Computed values

harmonic transition-state theory on rev-vdW-DF2 gives Ru(acac)3* + O* → Ru(acac)2* + CH3C(O)2CHC(CH3)O* on Ru(10-11) (acac: acetylacetonate) (remark: this method missed its lab check on barriers; the saddle is only one stage's, and another may be higher; the barrier may be far too high, as the path may not begin at the reactant's lowest pose; DFT didn't follow the whole path) a log10 of the backward rate constant in s⁻¹ (300 °C, per site at unit coverages) of -1.9.
harmonic transition-state theory on RPBE//rev-vdW-DF2 gives the elementary step SiH3OCH(CH2N(CH3)2)(CH3)* → SiH2OCH(CH2N(CH3)2)(CH3)* + H* on the (111) surface of nickel (remark: the path may rise further; it probably has a faster way to split; only an estimate, as no saddle converged) a log10 of the backward rate constant in s⁻¹ (300 °C, per site at unit coverages) of -0.4 and a log10 of the reaction probability per collision from the gas (300 °C) of -11.6.
harmonic transition-state theory on RPBE//rev-vdW-DF2 predicts that the reaction CH3CH2OH* → CH3CH2O* + H* on Mo(110) precovered with 10.7 CO per nm² (1.12 nm² cell) has a log10 of the backward rate constant in s⁻¹ (300 °C, per site at unit coverages) of 3.1.
harmonic transition-state theory on optB88-vdW//rev-vdW-DF2 predicts that the elementary step SiHCl3(ads) → SiHCl2(ads) + Cl(ads) on PF3-precovered (2.9 nm⁻²) δ-Ni2Si(100) with Ni termination, indexed in the b < a < c setting (simulation cell of 1.05 nm² in the surface plane) (remark: the same calculation in rev-vdW-DF2 missed its lab check on clean surfaces' barriers; the layer rearranges into a higher form than its reference, and a lower one may exist) has a log10 of the backward rate constant in s⁻¹ (300 °C, per site at unit coverages) of 3.8 and a log10 of the reaction probability per collision from the gas (300 °C, if the layer doesn't block it) of 0.0.
harmonic transition-state theory on r2SCAN+rVV10//rev-vdW-DF2 gives the reaction TaHCp2* → TaCp2* + H* on N-terminated ε-TaN(10-11) (remark: the same calculation in rev-vdW-DF2 missed its lab check on barriers) a log10 of the backward rate constant in s⁻¹ (300 °C, per site at unit coverages) of 6.5.
harmonic transition-state theory on r2SCAN+rVV10//rev-vdW-DF2 predicts that the breakup of surface-bound SiCl4 into an adsorbed SiCl3 fragment and one chlorine adatom on the scandium/silicon-terminated (010) face of ScSi (c the shortest axis, b the longest) (remark: the same calculation in rev-vdW-DF2 missed its lab check on barriers; it probably has a faster way to split; no saddle, as the path falls straight to the products; a reactant or product has no intact minimum) has a log10 of the backward rate constant in s⁻¹ (300 °C, per site at unit coverages) of -20.6.
harmonic transition-state theory on optB88-vdW//rev-vdW-DF2 predicts that the reaction RuH(PF3)2* → RuH(PF3)* + PF3* on Al/Ru-terminated RuAl(110) (remark: the same calculation in rev-vdW-DF2 missed its lab check on barriers; a ligand is bound by another atom than usual) has a log10 of the backward rate constant in s⁻¹ (300 °C, per site at unit coverages) of 3.3.
harmonic transition-state theory on r2SCAN+rVV10//rev-vdW-DF2 predicts that the elementary step Co(CO)2* → Co(CO)* + CO* on CoAl(110) (Al/Co termination) precovered with 5.5 AlCl per nm² (simulation cell of 0.91 nm² in the surface plane) (remark: the same calculation in rev-vdW-DF2 missed its lab check on clean surfaces' barriers; no saddle, as the path falls straight to the products; the slab's lower magnetic state isn't used) has a log10 of the backward rate constant in s⁻¹ (300 °C, per site at unit coverages) of 9.8.